Computed values

| Formula | Functional | Minimum Mo(ads)-Mo(surf) bond distance [angstrom] | Minimum bond length from adsorbed-species carbon to surface molybdenum [angstrom] | Minimum bond length from adsorbed-species hydrogen to surface molybdenum [angstrom] | Minimum bond length from adsorbed-species nitrogen to surface molybdenum [angstrom] | d(Mo–C) in the adsorbate [angstrom] | d(C–H) in the adsorbate [angstrom] |
|---|---|---|---|---|---|---|---|
| adsorbed Mo(CH₃NCH₂)(N(CH₃)₂) on Mo(111) | rev-vdW-DF2 | 2.51 | 2.43 | 2.05 | 2.15 | 2.25 | 1.17 |